First-principles data

formula & space group & system & method & remark & result & measured \\
\hline
RuCo3Al4 & P4/mmm & - & vdW-DF-cx & - & DOS within ~0.2 eV of EF 0.400 states/eV per atom & - \\
Fe₂Ga₂S₅ & #164 & - & LDA & not the ground state; doubtful: it includes the strain energy of another functional's geometry & ΔEf -0.46 eV atom⁻¹ & - \\
Ga₂Se₃ & #109 & - & GGA-PBEsol & - & theoretical lowest direct bandgap 1.729 eV & Ga2Se3 (α, sphalerite, F-43m): smallest direct gap 2.1 eV \\
Mg₄ZnSe₅ & #87 & - & WC & doubtful & harmonic mean of the directional hole effective masses 0.581 m_0 & - \\
NbTi₅C₆ & #164 & [0001] axis strained uniaxially by +1.5% & HISS & - & average volume per atom 10.2 Å³/atom & - \\
TiNi₆In & #123 & keeping the VNi₆In lattice & BEEF-vdW & - & DOS within ~0.2 eV of EF 0.840 states/eV per atom & - \\
Ca₂AuMg & #123 & - & optPBE-vdW & without LO-TO splitting & highest phonon wavenumber at q = 0 (without LO–TO splitting) 246 cm-1 & - \\
Cd₄S₃Te & #38 & - & LDA & - & average volume per atom 26.5 Å³/atom & - \\
Hg₃ZnSe₂Te₂ & #160 & - & Stillinger-Weber (force field) & - & Voigt–Reuss–Hill shear modulus 16.79 GPa; isotropic Young's modulus in the Voigt–Reuss–Hill (VRH) scheme 45.17 GPa; C11 68.54 GPa; C12 36.46 GPa; C13 36.74 GPa; C33 83.10 GPa & - \\
Fe3MoAl2 & P3m1 & - & LDA & doubtful: it includes the strain energy of another functional's geometry & ΔEf -0.10 eV atom⁻¹ & - \\
In₇PSb₆ & #119 & - & SevenNet-0 (machine-learned potential) & - & C44 15.52 GPa; ν (Hill average) 0.350; HV (empirical estimate) 1.940 GPa; polycrystalline longitudinal sound velocity 3.242 km s⁻¹; transverse sound velocity vt of the polycrystalline aggregate 1.556 km s⁻¹; Debye temperature derived from elastic moduli 159.2 K & - \\
L21 YPd₂Sn & - & - & HSE & without LO-TO splitting & highest phonon wavenumber at q = 0 (without LO–TO splitting) 170 cm-1 & - \\
BiSb3Se4Te2 & Cm & - & HSE06+D3(BJ) & - & harmonic mean of the directional hole effective masses 0.309 m_0; mixing energy relative to Sb₂Se₂Te and Bi₂Se₂Te in the R3m structure 7.919 meV atom⁻¹ & - \\
Mo₂PdTe₃Se₃ & #146 & - & LDA & - & DOS within ~0.2 eV of EF 0.836 states/eV per atom; highest spin moment of any atom 0.000 Bohr magnetons & - \\
BaIr2Cd & R-3m & - & r²SCAN & - & DOS within ~0.2 eV of EF 0.607 states/eV per atom & - \\
In₃AlP₂As₂ & #160 & - & LDA & - & theoretical lowest direct bandgap 0.292 eV & - \\
PtAu & #164 & - & WC & - & DOS within ~0.2 eV of EF 0.952 states/eV per atom; mean carrier speed at the Fermi energy 4.348 10⁵ m/s & - \\
EuPd₂Pt₂Ag & #44 & - & HSE & - & net spin moment 1.13 μB/atom & - \\
KMgAs & #129 & - & r²SCAN & - & average volume per atom 26.7 Å³/atom & - \\
CdGaAlSTeSe₂ & #1 & - & GGA-PBEsol & - & static relative permittivity 10.3 & - \\
WPt₈ & #139 & - & BEEF-vdW & - & ΔEf -0.18 eV atom⁻¹ & - \\
WNiCuAl & #216 & - & AM05+SOC & - & DOS within ~0.2 eV of EF 1.046 states/eV per atom & - \\
Rb₂MgSiS₄ & #121 & - & PET-OMAD-S (machine-learned potential) & without LO-TO splitting & highest phonon wavenumber at q = 0 (without LO–TO splitting) 499 cm-1 & - \\
Al₂CO & #122 & - & r²SCAN+rVV10 & doubtful: it includes the strain energy of another functional's geometry & ΔEf -1.48 eV atom⁻¹ & - \\
Ga₄NSbPAs & #82 & - & HSE & - & electron band mass 0.08 m_0 & - \\
VPtGa & P63/mmc & - & PET-OMat-S (machine-learned potential) & not the ground state & Voigt–Reuss–Hill shear modulus 51.26 GPa; isotropic Young's modulus in the Voigt–Reuss–Hill (VRH) scheme 139.2 GPa; C11 277.6 GPa; C12 158.9 GPa; C13 98.37 GPa; C33 228.8 GPa & - \\
Cu & Fm-3m & +5.4% shear strain between [001] and [110] & HSE & - & DOS within ~0.2 eV of EF 0.229 states/eV per atom; mean carrier speed at the Fermi energy 14.40 10⁵ m/s; shear stress 3.256 GPa & - \\
HfScCu & P4/nmm & on the lattice of HfTiCu & revTPSS & - & DOS within ~0.2 eV of EF 0.879 states/eV per atom; near-EF spin polarization -14.14 %; highest spin moment of any atom 0.364 Bohr magnetons & - \\
Mg2NiAg & P4/mmm & - & GGA-PBEsol & - & Debye temperature derived from elastic moduli 317.0 K & - \\
MgZn2Ga3 & Cmmm & - & GGA-PBEsol & - & ΔEf -0.03 eV atom⁻¹ & - \\
NaLiGa₂Te₄ & #82 & - & PET-OMAD-S+D3(BJ) (machine-learned potential) & - & ΔEf -0.48 eV atom⁻¹ & - \\
ZrPb2 & Cmcm & - & SOGGA & - & DOS within ~0.2 eV of EF 0.366 states/eV per atom & - \\